First-principles data

Formula & Symmetry & Case & Theory & Remark & Result \\
\hline
reaction Zr(MeCp)2* → Zr(MeCp)* + (MeCp)* on Si-terminated ZrSi2(021) (axes c < a < b) & - & - & r²SCAN+rVV10//rev-vdW-DF2 & the same calculation in rev-vdW-DF2 missed its lab check; DFT didn't follow the whole path & activation energy (Ea) relative to the adsorbed reactant state 1.22 eV \\
InN(0001) with adsorbed H & - & reaction Al(CH3)3(g) + H* → Al(CH3)2* + CH4(g) (exchange with a surface group; the molecule's C atom bonds to the surface group's H atom, and the rest of the molecule stays on the surface) at a surface In atom, 0.75 ML H coverage, 1.30 nm² surface cell & transition-state theory on RPBE//r²SCAN+rVV10 & not checked against measurements; a carrier lies partly on the slab's underside; the barrier may be largely the molecule's release from another site & log10 r (r in s⁻¹ per free site), from the gas phase at 1 Torr and 400 °C -7.6; log10 r (r in s⁻¹ per free site), from the gas phase at 1 Torr and 550 °C -6.2; log10 r (r in s⁻¹ per free site), from the gas phase at 1 Torr and 700 °C -5.3 \\
HfZrO4 & Pc & La on Zr's site next to W on Hf's site, an ordered alloy, in its lowest form at each charge & DFT (r2SCAN) & the supercell may bias an open shell's anisotropy; not checked against measurements & lowest principal value of the force dipole tensor at defect charge q = -1, Fermi level at the top of the valence band (positive when it dilates the crystal) 10.3 eV; intermediate principal value of the force dipole tensor (elastic dipole, positive for dilation of the crystal) in the -1 charge state, EF at the valence band top 15.2 eV; maximum principal elastic dipole, charge -1, EF − E_VBM = 0 (positive for expansion) 21.7 eV \\
c-indium oxide & - & Se at the O position, total magnetic moment 1 μB for q = +3 and 0 μB for q = +2, metastable configuration at q = +2 & hybrid DFT (HSE06) & it has rearranged away from the named sites; one charge is never the lowest (negative U) & (+3/+2) defect level above the top of the valence band 1.11 eV; (+3/+2) defect level below the bottom of the conduction band 1.49 eV \\
surface reaction Rh(CH2CHCH2)3(ads) + H(ads) → Rh(CH2CHCH2)2(ads) + CH3CHCH2(ads) on Rh(100) & - & - & harmonic transition-state theory on rev-vdW-DF2 & this method missed its lab check on barriers; the saddle is only one stage's, and another may be higher; the barrier may be far too high, as the path may not begin at the reactant's lowest pose; the path may not begin at the reactant's pose; DFT didn't follow the whole path; the saddle is mainly another motion than the bond's breaking & log10 of the reverse rate coefficient in s⁻¹ per surface site at 300 °C, for unit coverages of the reacting species 0.3 \\
α-cristobalite SiO2(101) with 4.9 single silanols per nm² & - & reaction O-Mn(iPr-amd)* + H2O → O-Mn(OH)* + HiPr-amd (co-reactant's ligand exchange; following O-H* + Mn(iPr-amd)2 → O-Mn(iPr-amd)* + HiPr-amd; the grafted Mn is bonded to one O and one OH of the surface; iPr-amd = N,N'-diisopropylacetamidinato), 1.63 nm² cell & r²SCAN+rVV10 & not checked against measurements & reactant adsorption energy (negative if bound) -0.85 eV; reaction energy from separated reactants to separated products 0.62 eV; reaction energy from separated reactants to separated products, best site found 0.50 eV; E_rxn with the gaseous product still adsorbed, relative to the separated reactants -1.09 eV; desorption energy of the volatile product 1.71 eV \\
α-In2Se3-type monolayer of GaInS3 (S-Ga-S-In-S from the bottom) & - & E(reversed) − E(polar, fourfold metal below), reversed form on its own relaxed lattice & DFT-PBEsol & not checked against measurements & E − E_polar 428.76 meV per 5-atom cell \\
isolated Ir(ads) on biaxially strained Pt(111) (ε = −3%, compressive) & - & - & transition-state theory on RPBE with r²SCAN+rVV10's prefactor & not checked against measurements & jump rate per path along the easiest diffusion direction at 25 °C 4.4e+08 s⁻¹; jump rate per path along the easiest diffusion direction at 100 °C 2.2e+09 s⁻¹; jump rate per path along the easiest diffusion direction at 250 °C 1.4e+10 s⁻¹; jump rate per path along the easiest diffusion direction at 400 °C 3.8e+10 s⁻¹ \\
a free-standing (-111) film of 6 cation layers cut from monoclinic (P21/c) HfO2 & - & bare, doped with 2 La for Hf and 1 O vacancy per 44 Å² cell, dopants in the second cation layer & r²SCAN+rVV10 & not checked against measurements; includes a move of the O vacancy to the surface & dopant-induced mean bond-vector change of cation layer 1 (layers counted from the face near the dopants) 0.79 angstrom; dopant-induced mean bond-vector change of cation layer 2 (layers counted from the face near the dopants) 0.67 angstrom; dopant-induced mean bond-vector change of cation layer 3 (layers counted from the face near the dopants) 0.17 angstrom; dopant-induced mean bond-vector change of cation layer 4 (layers counted from the face near the dopants) 0.05 angstrom; dopant-induced mean bond-vector change of cation layer 5 (layers counted from the face near the dopants) 0.02 angstrom; dopant-induced mean bond-vector change of cation layer 6 (layers counted from the face near the dopants) 0.02 angstrom \\
SnO2 (tin dioxide) & P4_2/mnm & (100) surface plane, rutile-type, O atom 1.90 Å beneath the top atom of a 19.0 Å slab with two oxygen-terminated surfaces, cut across a 0.53 Å interlayer gap, geometry optimized in the 1×1 cell & DFT (r2SCAN) & - & atomic displacement along the outward surface normal from the bulk-truncated position 0.09 angstrom; in-plane shift Δr∥ from the bulk lattice site 0.12 angstrom; Bader charge -1.27 e; minimum O-Sn distance 2.041 angstrom \\
Re & P63/mmc & free-standing 4.02 nm thick (0001) film, 18 atomic layers & PBEsol on rescaled r²SCAN geometries & not checked against measurements & energy ΔE above the bulk crystalline phase (T = 0 K) 0.135 eV/atom; surface excess energy based on nominal area at 0 K 2.98 J/m2 \\
Ga2O3 (amorphous) & - & O atom (bonded to 3 Ga; 2.56 Å from the defect) at an O vacancy holding one H (charge -1; as H on metal; the missing O was bonded to 3 Ga; nearest metals Ga at 1.9 Å, Ga at 1.9 Å, Ga at 2.0 Å, Ga at 2.6 Å and Ga at 3.2 Å) & LAK on r²SCAN geometries & such values missed their lab check; a learned potential made the glass; metals trap two of the electrons & ¹⁷O C_Q 6.16 MHz \\
rutile titanium dioxide & P4_2/mnm & W at the Ti position, charge 0, spin 1, about Cs symmetry, nucleus: W with 6 O at 1.87 to 1.99 Å, part of the defect, 3.61 Å from the atom with the most spin & DD-PBE0 on HSE06 geometries & - & Voronoi atomic spin population ρ 0.591 electrons \\
reaction Ni(iPr-dad)2(g) + SiH3Cl(g) → NiSi(s) + 2 iPr-dad(g) + H2(g) + HCl(g) & - & iPr-dad: 1,4-diisopropyl-1,4-diazabutadiene & optB88-vdW//rev-vdW-DF2 & this method missed its lab check, putting depositions too far uphill & E_elec(products) − E_elec(reactants) 0.71 eV; reaction free energy at 200 °C with each gas at 1 bar -0.96 eV; reaction free energy at 300 °C with each gas at 1 bar -1.29 eV; reaction free energy at 400 °C with each gas at 1 bar -1.61 eV \\
adsorbate-free monoclinic HfO2(001) surface & - & ordered monolayer of the phosphonic acid C11H26NO3P (R-PO(OH)2 → RPO3H* + H*, R = 11-aminoundecyl, H* on a surface anion), 3.79 molecules per square nanometre, with 1 in the computational cell & BEEF-vdW on rev-vdW-DF2 geometries & not checked against measurements; the surface may rebuild to a lower form & ΔE_rxn per molecule (vs uncoated surface + gas, negative if favourable) -3.32 eV \\
alpha-alumina & R-3c & missing Al atom complexed with Zn at the Al position, charge -2, spin 1, about C1 symmetry, nucleus: O with 3 Al at 1.82 to 2.01 Å and 1 Zn at 2.15 Å, 4.92 Å from the atom with the most spin & DD-PBE0 on HSE06 geometries & - & ¹⁷O A_iso -16.6 MHz; ¹⁷O anisotropic HFCC A_aniso (A∥ = A_iso + 2A_aniso) -9.25 MHz; e²qQ/h for ¹⁷O 2.51 MHz; Voronoi atomic spin population ρ 0.104 electrons \\
interstitial Mg in amorphous Ru46W28N26 & - & largest-void insertion with ionic relaxation, mean of the per-site values & RPBE on r²SCAN geometries & the same calculation in r2SCAN missed its lab check; a learned potential made the glass; the glass settled further at some sites; single hops understate the barrier to diffusion & single-hop diffusion barrier, easiest hop 1.16 eV; insertion energy at the transition state of the easiest hop, with respect to bulk Mg 0.83 eV \\
β-Si3N4(10-10) with surface densities of 4.5 nm⁻² for NH2 and 4.5 nm⁻² for NH & - & band of the antisymmetric N-H stretch of hydrogen-bonded NH2 bonded to Si (one mode per cell) at the reacting site after the step N-H* + SiMe3(NMe2) → N-SiMe3* + HNMe2, 1.3 nm² surface cell & HSE06-D3(BJ) & the product may have lower forms & average interatomic distance in the bonds that stretch 1.011 angstrom \\
H/Si(110) at a coverage of one H on every top-layer Si atom & - & etch step (*Si)(*SiH)2Si• + SF4(g) → (*Si)(*SiH)2SiF + SF3(g) (the dangling bond taking F from SF4), cell area 1.25 nm² & HSE06-D3(BJ)//r²SCAN+rVV10 with a CCSD(T) cluster correction & not checked against measurements; a structure isn't fully relaxed & reaction energy from separated reactants to separated products -1.69 eV \\
gas-phase protolysis Ti(N(CH3)2)2Cl2 + HCOOH → Ti(N(CH3)2)(HCOO)Cl2 + HN(CH3)2 & - & - & ωB97X-D3(BJ) & - & S(products) − S(reactants) at 298 K and 1 bar -9.3 J/(mol K); change in zero-point energy on reaction 2.2 kJ/mol \\
hydroxylated monoclinic ZrO2(-111), with 4.5 bridging OH per nm² & - & O atom (bonded to N, and to Zr of the surface) of intact adsorbed N2O, coverage 0.75 per nm² & r²SCAN ΔSCF on r²SCAN+rVV10 geometries & its lab check passed, but had no case like this & initial-state contribution to the O 1s core-level shift relative to the substrate peak 4.00 eV \\
hexagonal La2O3 & P-3m1 & Al on La's site next to interstitial H, charge -1, atom: O with 1 Al at 1.79 Å and 3 La at 2.54 to 2.65 Å, 1.8 Å from the defect & PBEsol ΔSCF on r²SCAN geometries & such values missed their lab check & O 1s XPS chemical shift vs. the equivalent site in the defect-free crystal 0.30 eV; O 1s core-level shift with respect to the site-averaged pristine bulk value 0.43 eV \\
gas-phase dissociation Fe(dmbd)(CO)3 → Fe(CO)3 + dmbd & - & dmbd: 2,3-dimethylbutadiene & r²SCAN-D4//ωB97X-D3(BJ) & not checked against measurements; the double hybrid and the other functionals disagree & bond dissociation energy (BDE) at 0 K 2.78 eV \\
amorphous multicomponent oxide with In, Ga and Zn cations in a mole ratio of 1:1:4 & - & Zn atom (bonded to 5 O; 3.92 Å from the defect) at an O vacancy holding one H (charge +1; as H on metal; the missing O was bonded to 1 Ga and 2 Zn; nearest metals Ga at 1.8 Å, Zn at 2.1 Å, Zn at 2.8 Å, Zn at 3.2 Å and Zn at 3.3 Å) & DFT (r2SCAN) & not checked against measurements; a learned potential made the glass; without the cell's charged background, about 0.2 eV higher per unit of positive charge; with the core hole its sign may differ & ΔEB(Zn 1s, initial state) with respect to the pristine-film Zn average 0.18 eV; Zn 1s binding energy shift in the initial-state approximation, relative to the same atom without the defect 0.05 eV \\